Simulation summary

r2SCAN run on La3CoGa5 in P-62m, no. 189 finished: La 5d PDOS per atom integrated over occupied states = 2.2, centroid of the occupied La 5d PDOS (EF = 0) = -2.08 eV, La 4f PDOS per atom integrated over occupied states = 0.2, centroid of the occupied La 4f PDOS (EF = 0) = -1.31 eV, Co 3d PDOS per atom integrated over occupied states = 7.9, centroid of the occupied Co 3d PDOS (EF = 0) = -1.46 eV